At the PBEsol+U level, the (0001) surface of AmCl3 (P63/m) (6.2 Å film) (remark: doubtful) shows an electronic DOS in a window of about ±0.2 eV centered on the Fermi energy of 0.466 states/eV per atom and a spin polarisation in the vicinity of the Fermi level of 99.97 %.
At the r2SCAN level, the neutral point defect V_{Al} (site 3 of 4) in tetragonal Sr2Zn3Al5 (#115) (30 atoms per supercell, pure elements as reference) shows an E_form of 1.36 eV.
According to PET-MAD-S 1.6 (machine-learned potential), rhombohedral CdInPSe (#160) has a modulus of rigidity (Hill average) of 22.63 GPa, an isotropic Young's modulus in the Voigt–Reuss–Hill (VRH) scheme of 59.93 GPa, a Poisson's ratio (Hill) of 0.324, an aggregate compressional wave velocity VP of 4.107 km/s, an isotropic aggregate VS of 2.094 km/s and a Debye temperature from elastic wave velocities of 232.5 K.
At the PBEsol level, the (10-10) surface of MgSc3In2 (P-3m1) (12.9 Å film) shows a surface energy of 1.33 J m-2.
At the HSE06 level, the (110) surface of MgCdSSe (P4/mmm) (10.9 Å film) shows an electron affinity of 4.46 eV.
At the PBEsol level, rhombohedral ZnHfN2 (#166) shows a calculated Eg^dir of 2.003 eV.
At the r2SCAN level, the neutral point defect V_{As} (next to 6 Rh and 3 Ti) in trigonal TiRhAs (#157) (27 atoms per supercell, pure elements as reference) shows an E_form of 1.84 eV.
According to HSE06, a neutral Sn vacancy in Pd2AuSn (P4/mmm) (32-atom cell) has an electronic DOS in a window of about ±0.4 eV centered on the Fermi energy of 0.325 states/eV per atom.